Calculated properties

## AgCuGa4 (space group P4/mmm), (101) surface, 6.8 Å film
r²SCAN+rVV10 results
remark: doubtful: the cells may differ in a second way, such as a distortion that only some of them made, so their differences needn't come from the stated change
work function: 4.4 eV

## Mn3Fe4 (space group R3m, #160)
r2SCAN results
remark: not the ground state; doubtful
maximum atom-resolved spin moment: 3.720 μB

## Fe2NiZnN (space group P4/mmm, #123)
vdW-DF-cx results
average DOS within approximately ±0.4 eV of the Fermi level: 0.829 states/eV per atom
spin polarization near EF: -30.68 %
maximum atom-resolved spin moment: 1.986 μB

## Rh2AgGa2 (space group P4/mbm)
r2SCAN results
mean atomic volume: 15 A^3/atom